DFT results

Crystal; System; Functional; Remark; Solution energy (atomic Co reference) [eV]
cobalt interstitial in amorphous La2O3; charge +3, Fermi level at mid-gap, mean over cells' lowest sites; HSE06 on r²SCAN geometries; "not checked against measurements; a learned potential made the glass; charge or spin leaves the guest in some cells; the glass settled further in some cells"; -2.63